[r2SCAN+rVV10] FeNbTe2 in P21/c: real part of the relative permittivity at 633 nm = 9.7, ε_2 at 633 nm = 13
[r2SCAN+rVV10] C12H11ClN2O8 in C2/c: electron DOS mass m_de = 4.5 mₑ, 300 K effective density of conduction-band states N_C = 2.4e+20 cm^-3, energy difference between the first and second conduction bands = 0.05 eV, hole DOS effective mass = 32 mₑ, effective density of states in the valence band at room temperature = 4.5e+21 cm^-3, energy offset between the first and second valence bands = 0.00 eV
[r2SCAN] C14 TaCo2: normalized volume derivative of the magnetic moment, (V/M)(dM/dV) = 2.63, inverse volume compressibility = 203 GPa
[r2SCAN+U+rVV10] AgNi2I6 in No. 162: absolute value of the spin moment μ_S at the Ni site (SOC included) = 1.51 μ_B
[r2SCAN] Y4InGa12 in Im-3m: mean Bader basin volume V_Bader of Y = 16.4 Å^3, mean Bader basin volume V_Bader of In = 23.4 Å^3, mean Bader basin volume V_Bader of Ga = 20.5 Å^3
[r2SCAN] LaAuAl4Ge2 in No. 166: CIE L* = 76, CIELAB a* = -3, CIELAB b* (+ yellow, − blue) = 2, CIELAB chroma = 4
[r2SCAN] Fr2TaTe3O12 in No. 166: closest Te–O contact distance = 1.94 Å, closest Ta–O contact distance = 1.98 Å, closest Fr–O contact distance = 3.20 Å
[r2SCAN] Pd15PtZn4 in No. 123: ρ × λ (worst axis) = 10.2 ×10⁻¹⁶ Ω m²
[r2SCAN+rVV10] bismuth monophosphide (BiP) in No. 12: imaginary dielectric function ε_2 (interband only) at 3 eV = 8.6, imaginary dielectric function ε_2 (interband only) at 5 eV = 8.6
[r2SCAN+U shifted to the HSE06 gap] Ca2UMoO6 in No. 146: computed onset–gap separation (E_onset − E_gap) = 0.12 eV, photon energy at which the direct absorption coefficient reaches 10 μm⁻¹ = 2.85 eV, optical absorption coefficient for vertical transitions at a wavelength of 589 nm = 0.00 per μm, η_max of an ideal 0.5 μm thick solar cell (direct transitions only) = 8.4 %
[r2SCAN] La2ON in No. 164: ΔE_f = -2.29 eV/atom
[r2SCAN+U] LiTl2Pu3O12 in No. 12: average Li Bader charge = 0.92 e, average Tl Bader charge = 0.86 e, average Pu Bader charge = 2.81 e, average O Bader charge = -0.92 e
[r2SCAN] BaAg2AlF8 in No. 2: band gap pressure coefficient = 18.8 meV/GPa, computed hydrostatic deformation potential of the gap (dE_g/dlnV) = -0.77 eV, computed direct-gap volume deformation potential a_V = -0.84 eV, normalized volume derivative of the magnetic moment, (V/M)(dM/dV) = 0.00, inverse volume compressibility = 40.9 GPa
[r2SCAN] TaMo6 in No. 148: electronic density of states N(E_F) with SO coupling = 0.49 per eV per atom
[r2SCAN] LaCu9Ag2 in No. 166: D(E_F) = 0.37 per eV per atom
[r2SCAN] RbNa2SbO4 in I-42m: electron DOS mass m_de = 0.47 mₑ, 300 K effective density of conduction-band states N_C = 8e+18 cm^-3, energy difference between the first and second conduction bands = 4.35 eV, valence-band hole effective mass = 7.4 mₑ, hole DOS effective mass = 21 mₑ, effective density of states in the valence band at room temperature = 2.3e+21 cm^-3
[r2SCAN+rVV10 shifted to the HSE06 gap] RbGeP in No. 8: index of refraction for b-polarized light (589 nm) = 2.27, index of refraction at 589 nm for light polarized 26° from the c-axis = 2.37, refractive index at 589 nm in a direction 63° from the a axis = 2.62
[r2SCAN] La3CoGa5 in No. 189: net spin moment = 0.00 Bohr magnetons per atom
[r2SCAN] CaYPd2Al4 in No. 38: bulk modulus = 78 GPa
[r2SCAN] TaMoC in No. 156: occupation n_5d per Ta atom = 3.8, occupied Ta 5d band center relative to the Fermi level = -3.46 eV, occupation n_4d per Mo atom = 5.1, occupied Mo 4d band center relative to the Fermi level = -3.25 eV, occupation n_2p per C atom = 3.2, occupied C 2p band center relative to the Fermi level = -5.42 eV
[r2SCAN] Hf6PtSn2 in No. 189: imaginary dielectric function ε_2 (interband only) at 3 eV = 13, imaginary dielectric function ε_2 (interband only) at 5 eV = 10
[r2SCAN] Hf3BN2 in Immm: C11 = 468 GPa, C12 = 111 GPa, C13 = 139 GPa, C22 = 518 GPa, C23 = 102 GPa, C33 = 474 GPa
[r2SCAN] Fe2NiCuN in No. 123: normalized volume derivative of the magnetic moment, (V/M)(dM/dV) = 0.58, inverse volume compressibility = 194 GPa
[r2SCAN] Ba2Sr6PdAu in No. 225: occupation n_5p per Ba atom = 6.0, occupied Ba 5p band center relative to the Fermi level = -14.90 eV, occupation n_4d per Pd atom = 9.8, occupied Pd 4d band center relative to the Fermi level = -2.90 eV, occupation n_5d per Au atom = 9.9, occupied Au 5d band center relative to the Fermi level = -4.84 eV
[r2SCAN] Sc2AgAu4Al in No. 166: ρ × λ (worst axis) = 12.8 ×10⁻¹⁶ Ω m²
[r2SCAN+rVV10] Rb2NaOBr in P4/mmm: m_h* (ab plane) = 1.1 mₑ
[r2SCAN+U] Cu2CoF9 in C2/m: net spin moment = 0.00 Bohr magnetons per atom
[r2SCAN] Mg8AgZn2 in No. 71: ΔE_f = -0.06 eV/atom
[r2SCAN] Nb5Rh in Cmmm: hyperbolic bandwidth = 0.00 eV, absorptive part ε_2 of the interband dielectric function averaged from 800 to 2500 nm = 65
[r2SCAN+rVV10] UTe2Br2 in P-1: ΔE_hull = 32 meV/atom, energy of cohesion = 3.93 eV/atom, D_calc = 6.18 g/cm³, formation energy per atom including spin-orbit coupling = -1.124 eV/atom
[r2SCAN] LaYNi2P2 in No. 164: bulk modulus = 123 GPa
[r2SCAN] PdAg5Au4 in P4/mmm: ρ × λ (worst axis) = 13.9 ×10⁻¹⁶ Ω m²